{"formula": "adsorbate-free Cu(111)", "case": "surface Cu atom (bonded to 9 Cu, and to N of the adsorbate; 0.1 Å above the adsorbate-free surface's top heavy atom; one of 3 alike) beside reacted FNO (split into F (on Cu) and NO (on Cu)), coverage 1.14 per nm²", "xc": "PBEsol ΔSCF on r2SCAN+rVV10 geometries", "remark": "its lab check passed, but had no case like this; other products may be lower", "Cu 2p3/2 XPS peak position on a Fermi-referenced binding-energy scale calibrated with one measured line [eV]": 932.86, "ΔE_B(Cu 2p3/2) relative to the substrate line [eV]": 0.05}